Within r²SCAN, neutral Mg on the In site (next to 3 Ca and 6 Mg) in InMgCa (P31m) (27-atom cell) is found to have an average displacement of first-nearest-neighbor atoms away from the defect site of 0.056 angstrom and a maximum displacement of a host atom from its unrelaxed position of 0.070 angstrom.
Within TASK, the InCuAuPt(1 0 0) surface (I-4m2) (9.9 Å film) (remark: doubtful) is found to have a DOS near EF (about ±0.2 eV) of 0.336 states/eV per atom.
Re on the Fe site in CsCl-type iron monosilicide (1 in 16) was studied in r²SCAN, where its lattice parameter a equals 2.746 angstrom, its average distance from the impurity site to the 8 nearest atoms equals 2.431 angstrom and its volume change per atom equals 2.125 %.
Within TM, a sheet of ScSb5Se6Te3 (Cm) (2 layers) (remark: doubtful) is found to have an E_vac − E_CBM of 3.80 eV.
Within r²SCAN, the Zn₂NiCo(1 1 0) surface (Fm-3m) (8.0 Å film) is found to have a total magnetic moment per atom of 0.35 μB/atom.
Within r²SCAN, Se on the S site (next to 1 Cd and 3 Hg) in Hg₆CdMgS₈ (P-42m) (1 in 16) is found to have a substitution energy of 0.03 eV.
Lu on the La site (8-fold site) in Sn₄Pd₂La₃ (C2/m) (1 in 12) was studied in GGA-PBEsol, where its substitution energy equals 0.77 eV.
A two-dimensional (2D) nanosheet of Sn₂ZrS₂Se₄ (Cm) (2 layers) was studied in HLE17 (remark: doubtful), where its ionization potential (IP) equals 7.65 eV.
Within r²SCAN, the PtCo₂W(1 0 0) surface (I-4m2) (9.1 Å film) is found to have a mean NN distance of 2.583 angstrom, a geometric slab thickness excluding atomic radii of 7.569 angstrom and a shortest interatomic distance of 2.535 angstrom.
Neutral Sn on the Te site (site 4 of 4) in SnGe₃Te₄ (Pm) (32-atom cell, from the pure elements) was studied in rVV10, where its energy of formation equals 1.44 eV.
Within HSE, the HfScMg(1 0 0) surface (P4/nmm) (7.9 Å film) (remark: doubtful: it includes the strain energy of another functional's geometry) is found to have a specific surface energy of 1.43 J/m2.
Within DFT-LDA, Hg₅S₂Te₃ (I-4m2) is found to have a calculated electronic gap between occupied and empty levels of 0.000 eV.
the AgF₂H(11-20) surface (R-3m) (5.5 Å film) was studied in r²SCAN, where its specific surface energy equals 0.26 J/m2.
Within SevenNet-0 (machine-learned potential), the Ag₂Au(1 0 0) surface (Immm) (5.7 Å film) is found to have a specific surface energy of 0.87 J/m2.
A neutral S vacancy (site 5 of 7) in Mo₃TiS₇Te (P3m1) (36-atom cell, from the pure elements) was studied in HSE (remark: doubtful: it includes the strain energy of another functional's geometry), where its energy of formation equals 3.34 eV.
Within GGA-PBEsol, the (110) surface of TaRh2Al (P4/mmm) (6.1 Å film) is found to have a specific surface energy of 2.62 J/m2.